| Crystal | System | Theory | Remark | ¹⁷O QCC (C_Q) [MHz] |
|---|---|---|---|---|
| amorphous InGaZnO4 of low density (4.75 g/cm³) | O atom (bonded to 1 In, 1 Ga and 1 Zn at 1.82 to 2.10 Å) (the lower in coupling of 2 such), defect-free, quenched sample 8 | LAK on r2SCAN geometries | such values missed their lab check; a learned potential made the glass | 5.05 |